Simulation summary

At the DFT-PBEsol level, Al2CoCu in P4/mmm shows a DOS within ~0.2 eV of EF of 0.422 states/eV per atom, a Fermi velocity averaged over the Fermi surface of 5.122 10⁵ m/s, a spin polarization around the Fermi energy of 0.00 % and a highest spin moment of any atom of 0.432 Bohr magnetons.
According to DFT-r2SCAN, AlCMn2Sc in P4/mmm (remark: doubtful: the cell and its end members may not have kept one structure) has an energy of mixing ΔE_mix (reference states: Mn3AlC and Sc3AlC, both in space group Pm-3m) of 78.61 meV/atom.
At the r2SCAN+rVV10 level, the point defect Co(Ni) (site 1 of 2) in Ni2PtSi4Ti in Pm (1 in every 8 substituted) (remark: doubtful: it includes the strain energy of another functional's geometry) shows a substitution energy E_sub of 0.3 eV.
At the DFT-PBEsol level, a (1 0 0)-oriented surface of B11 AgTi (film thickness 8.6 Å) shows a work function φ of 3.7 eV.